Calculated properties

HSE06 predicts that oxygen vacancy near the Al2O3/Ge(001) interface (in a-Al2O3 at a distance of 1.4 Å from interface 1, where the upper Ge(001) surface meets Al2O3, position coordinated to 1 Al and 1 Ge) (remark: one site in one model; the carrier is trapped on other atoms nearby; this method missed its lab check) has an isotropic 73Ge hyperfine parameter at the most spin-polarized atom in charge state +1 of -267.6 MHz.